ZnCuZr$_4$ in P4/mmm, tetragonal was studied in r2SCAN, where its field gradient Vzz (Cu) equals -3.22 ×10²¹ V/m², its field gradient's asymmetry (Cu) equals 0.00, its quadrupole coupling size (Cu) equals 17.1 MHz, its highest NQR line (Cu) equals 8.56 MHz, its field gradient Vzz (Zn) equals -0.82 ×10²¹ V/m² and its field gradient's asymmetry (Zn) equals 0.00.

C$_{24}$H$_{38}$Si$_2$ in P$\bar{1}$, triclinic was studied in r2SCAN+rVV10, where its field gradient Vzz (Si) equals 2.72 ×10²¹ V/m² and its field gradient's asymmetry (Si) equals 0.39.

Within r2SCAN+rVV10, SnRbSbTe$_3$ in P2$_1$/m, monoclinic is found to have a field gradient Vzz (Rb) of -2.26 ×10²¹ V/m², a field gradient's asymmetry (Rb) of 0.34, a quadrupole coupling size (Rb) of 7.30 MHz, a highest NQR line (Rb) of 3.72 MHz, a field gradient Vzz (Sn) of -9.66 ×10²¹ V/m² and a field gradient's asymmetry (Sn) of 0.04.

V$_2$SrO$_2$F$_8$ in C2/m, monoclinic was studied in r2SCAN+rVV10, where its field gradient Vzz (Sr) equals 3.84 ×10²¹ V/m², its field gradient's asymmetry (Sr) equals 0.31, its quadrupole coupling size (Sr) equals 28.3 MHz, its highest NQR line (Sr) equals 4.68 MHz, its field gradient Vzz (V) equals 1.51 ×10²¹ V/m² and its field gradient's asymmetry (V) equals 0.79.